Task: estimate the DFT (PBE) result for Ta<sub>3</sub>TiC<sub>4</sub> in #47 (+3% [010] uniaxial strain, lateral dimensions fixed) (remark: doubtful: the k-mesh, or the interpolation on it, may be too coarse).
Answer: electronic density of states near the Fermi level (within about 0.2 eV) 0.341 states/eV per atom